At the r2SCAN+rVV10 level, Cd substituting for Si in Si2N2O (Cmc21) (1 in 16) shows a net spin magnetization integrated over the cell of 2 μ_B and a maximum atom-resolved spin moment of 0.503 μ_B.

At the HSE level, neutral interstitial hydrogen in AgPtF6 (R-3) (32-atom cell, from the pure elements) (remark: doubtful: it includes the strain energy of another functional's geometry) shows a ΔEf of -2.65 eV.

According to EV93, a substitutional gold impurity at the nickel site (6-fold site) in Ni2La2O5 (C2/c) (1 in 8) has a net spin magnetization integrated over the cell of 5.002 μ_B and a maximum atom-resolved spin moment of 1.504 μ_B.

According to GGA-PBEsol, Ag8Si (C2/m) has a mean atomic volume of 16.4 Å^3/atom.

According to LDA, neutral arsenic on the tin site in Sn3Y10As3 (P-62m) (32-atom cell, from the pure elements) (remark: doubtful: it includes the strain energy of another functional's geometry) has a ΔEf of -0.74 eV.

According to GGA-PBEsol, a substitutional silver impurity at the palladium site in PdHf (Cmcm) (1 in 12) has an energy of substitution of 1.57 eV.

According to GGA-PBEsol, Y3AsS2 (P-3m1) has a mean atomic volume of 21.5 Å^3/atom.

According to r2SCAN+SOC, the (110) surface of LaYInGa (P4mm) (10.4 Å film) has a D(E) averaged from about 0.2 eV below to about 0.2 eV above EF of 0.802 states/eV per atom.

At the HSE level, the (100) face of Cu3Sr2O5 (Cmmm) (7.8 Å film) (remark: doubtful: it includes the strain energy of another functional's geometry) shows a γ_surf of 0.84 J/m^2.

At the HSE level, a substitutional zirconium impurity at the scandium site (next to 4 Ag and 6 Ga) in Ga2AgSc2 (C2/m) (1 in 12) shows a D(E) averaged from about 0.4 eV below to about 0.4 eV above EF of 0.458 states/eV per atom.

At the r²SCAN level, a (11-20) film of CaZrP2 (about 9 Å thick (on the ordered crystal's own axes), with Cd for the outermost Ca) (remark: doubtful: so small a gap may close between the k-points) shows a calculated E_gap of 0.08 eV.

According to r2SCAN+D3(BJ)-ATM, a sheet of InSb2S4F has an ionization potential of 6.16 eV.

At the DD-RSH-CAM level, a substitutional manganese impurity at the zinc site in zinc selenide (1 in 16) shows a calculated largest gap near EF of 2.883 eV, a calculated energy gap between occupied and unoccupied states of 2.883 eV, a net spin magnetization integrated over the cell of 5 μ_B and a maximum atom-resolved spin moment of 4.629 μ_B. In experiments on undoped ZnSe (F-43m), the band gap is 2.58 eV (298 K).

At the GGA-PBEsol level, a substitutional arsenic impurity at the germanium site (next to 2 Ge and 6 Sc) in scandium digermanide (Cmcm) (1 in 36) shows an energy of substitution of -0.53 eV.

According to r²SCAN, ordered KHfBr2.5Cl0.5 (Amm2) has a crystal density of 4.878 g/cm³, a mean nearest-neighbor separation of 2.859 Å, an a-axis lattice constant of 5.498 Å, a unit-cell edge length b of 7.992 Å, a c of 13.48 Å and a mean bond length at the Cl site for 2-fold coordination of 2.623 Å.

At the GGA-PBEsol level, sodium hydrosulfide (Pmc21) shows a mean atomic volume of 21.6 Å^3/atom.